Simulation summary

GaB₃Sb₂As₂ (Cm) was studied in DFT-r2SCAN, where its lattice parameter a equals 12.22 Å, its b-axis lattice constant equals 3.681 Å, its c-axis length equals 6.511 Å, its mass per unit volume equals 5.701 g cm⁻³, its mean nearest-neighbour (NN) spacing equals 2.193 Å and its conventional-cell β equals 99.81 degrees.
Within DFT-r2SCAN, ordered Zn₀.₈Hg₀.₂S₀.₂Te₀.₈ (R3m) (remark: doubtful: the gap is so narrow that the bands may be inverted) is found to have a CBM effective mass of 0.08 m₀.
MgThI₄Br₂ (C2/m) was studied in r2SCAN+D3(BJ), where its hole effective mass (harmonic mean over directions) equals 1.694 m₀, its maximum zone-centre vibrational frequency of the computational cell equals 270.5 cm^-1 and its mixing energy relative to MgThI₆ and MgThBr₆ in the P3̄1m structure equals 1.755 meV per atom.
La2TiTe (R-3m) was studied in DFT-PBEsol (remark: not the ground state), where its bulk modulus B0 equals 44 GPa.
Within DFT (LDA), MgHgSn2As4 (I-4) is found to have a V/N of 27.0 Å³ per atom.
When Bi2O3 (phase not stated) is measured, the band gap is 2.8 eV (n-type). Within DFT (LDA), ε-Bi2O3 (Pccn) (+3% biaxial strain in the (100) plane, other dimensions held) is found to have a calculated electronic band gap of 2.22 eV.
Within DFT-r2SCAN, Li₂RhO₂F (P3̄m1) is found to have a V/N of 9.1 Å³ per atom.
Within PET-OMat-S (machine-learned potential), BeCd₄Se₃Te₂ (Imm2) is found to have a lowest Γ-point phonon frequency excluding acoustic modes (imaginary reported as negative) of 28.52 cm^-1.
Lu₂Al₂GaN₅ (R3̄m) (-3.6% uniaxial deformation along [11̄00], cell otherwise fixed) was studied in DFT-PBEsol, where its static dielectric constant equals 34.5.
HfGeP (P4/nmm) was studied in N12, where its V/N equals 16.4 Å³ per atom.
ordered Zn₀.₅Hg₀.₅Se₀.₂₅Te₀.₇₅ (P3m1) was studied in DFT-PBEsol, where its V/N equals 29.8 Å³ per atom.
Within DFT-r2SCAN, HfPb₂ (Cmcm) is found to have a mass per unit volume of 13.11 g cm⁻³, a mean nearest-neighbour (NN) spacing of 3.098 Å, a lattice parameter a of 4.304 Å, a b-axis lattice constant of 15.81 Å, a c-axis length of 4.416 Å and an average Pb-site bond length (first coordination sphere) of 3.156 Å.
ordered AgGaSe₀.₅S₀.₅Te (C2) was studied in MACE-MPA-0 (machine-learned potential), where its lowest Γ-point phonon frequency excluding acoustic modes (imaginary reported as negative) equals 24.66 cm^-1.
ScNiSn (P63mc) was studied in DFT-PBEsol, where its heat of formation equals -0.67 eV per atom.
SrTaP₂O₈ (C2/m) (lattice fixed to that of SrVP₂O₈) was studied in DFT-r2SCAN, where its mean nearest-neighbour (NN) spacing equals 1.645 Å and its average distance from the Ta site to its 6 nearest neighbors equals 2.021 Å.
Within PET-MAD-S 1.6 (machine-learned potential), ordered Mg₀.₂₅Cd₀.₇₅Se₀.₅Te₀.₅ (Amm2) is found to have a bulk modulus B0 of 42 GPa.